ordered PtSe<sub>0.75</sub>S<sub>0.25</sub> in I-42m, tetragonal by PET-OMAD-S (machine-learned potential) -> B<sub>0</sub> 109 GPa
Mg<sub>2</sub>ZnTe<sub>3</sub> in P-3m1, trigonal by AM05 -> N(E) within ~0.2 eV of E<sub>F</sub> 0.218 states/eV per atom